Simulation summary

| Formula | Case | Functional | Remark | Change in the ideal tensile strength from the perfect crystal's (that being pulled the same way in its smallest cell) [%] |
|---|---|---|---|---|
| the Σ7 (321)[-111] symmetric tilt grain boundary in bcc Mo | pulled along its normal at 0 K with the lateral lattice held, 30-site bicrystal 2.7 Å across at its narrowest with boundaries 13 Å apart | RPBE | not checked against measurements | -44.9 |
| Σ5 (310)[001] symmetric tilt grain boundary in fcc Cu | pulled along its normal at 0 K with the lateral lattice held, 40-site bicrystal 3.6 Å across at its narrowest with boundaries 12 Å apart | GGA-PBEsol | not checked against measurements | -25.6 |